First-principles data

At the PW91 level, NbHf2O6 (P-3m1) shows a density of states within about 0.2 eV of the Fermi energy of 0.684 states/eV per atom. At the r²SCAN level, rhodium aluminide (R-3m) shows a density of states within about 0.2 eV of the Fermi energy of 0.655 states/eV per atom, an average Fermi velocity of 5.658 10⁵ m/s, a GH of 75.54 GPa, a Hill-averaged Young's modulus of 200.0 GPa, an energy relative to the P3m1 phase of -332.9 meV per atom and a Hill-averaged Poisson ratio of 0.324.